Simulation summary

With DFT-r2SCAN, we obtain for Mo replacing Ta in tetragonal TaIr2Cu (P4/mmm, No. 123) (1/8 substitution) an average DOS within approximately ±0.4 eV of the Fermi level of 0.385 states/eV per atom.

With HISS, we obtain for neutral C in an interstitial position in trigonal Zr3Co2Cu3 (P31m, No. 157) (24-site supercell) an average DOS within approximately ±0.4 eV of the Fermi level of 0.435 states/eV per atom.

With DFT-r2SCAN, we obtain for Sn substituting for Ga in Mg4Au3Ga (P4/mmm) (1 in 4) (remark: doubtful) an average DOS within approximately ±0.4 eV of the Fermi level of 0.264 states/eV per atom.

With DFT-PBEsol, we obtain for monoclinic Co9AgCu2 (C2/m, No. 12) an average DOS within approximately ±0.4 eV of the Fermi level of 1.198 states/eV per atom, a spin polarisation in the vicinity of the Fermi level of -74.36 % and a highest spin moment of any atom of 1.763 μ_B.

Calculations on tetragonal SrInN (P4/nmm, No. 129) with SCAN yield an average DOS within approximately ±0.4 eV of the Fermi level of 0.157 states/eV per atom.

Calculations on PtIn2 (Fm-3m) with MS2 yield an average DOS within approximately ±0.4 eV of the Fermi level of 0.372 states/eV per atom.

Calculations on neutral H in an interstitial position in rhombohedral Mg2IrAl3 (R-3m, No. 166) (24-site supercell) with DFT-r2SCAN yield an average DOS within approximately ±0.4 eV of the Fermi level of 0.321 states/eV per atom.

With rVV10, we obtain for a neutral S antisite on the Se site in trigonal NbSnS2Se2 (P-3m1, No. 164) (24-site supercell) an average DOS within approximately ±0.4 eV of the Fermi level of 0.357 states/eV per atom.

Calculations on Au replacing Cd in cubic NiCd3 (Pm-3m, No. 221) (x_Au = 4.17%) with DFT-PBEsol yield an average DOS within approximately ±0.4 eV of the Fermi level of 0.473 states/eV per atom.

With vdW-DF-cx, we obtain for a neutral Ag antisite on the Mg site (next to 6 Ag and 2 Mg) in rhombohedral Mg4Ag3 (R-3, No. 148) (28-site supercell) (remark: doubtful) an average DOS within approximately ±0.4 eV of the Fermi level of 0.309 states/eV per atom.

With DFT-HSE06, we obtain for V2Mo2Ge3Si5 (Amm2) an average DOS within approximately ±0.4 eV of the Fermi level of 0.291 states/eV per atom.

Calculations on As replacing Si (site 4 of 5) in orthorhombic Si5C7 (Pmm2, No. 25) (1/20 substitution) with DFT-HSE06 yield an average DOS within approximately ±0.4 eV of the Fermi level of 0.097 states/eV per atom.

Calculations on Sn replacing Sb in cubic MgPd2Sb (Fm-3m, No. 225) (1/8 substitution) with DFT-r2SCAN yield an average DOS within approximately ±0.4 eV of the Fermi level of 0.311 states/eV per atom.

With DFT-r2SCAN, we obtain for orthorhombic Ca2AgGa3Al4 (C222, No. 21) an average DOS within approximately ±0.4 eV of the Fermi level of 0.255 states/eV per atom.

With DFT-PBEsol, we obtain for Mg substituting for In in InSnSb2 (R-3m) (1 in 7) an average DOS within approximately ±0.4 eV of the Fermi level of 0.525 states/eV per atom.

With DFT-PBEsol, we obtain for O replacing N (site 2 of 7) in rhombohedral Hf2Zr2Ti3N7 (R3m, No. 160) (x_O = 14.3%) an average DOS within approximately ±0.4 eV of the Fermi level of 0.381 states/eV per atom.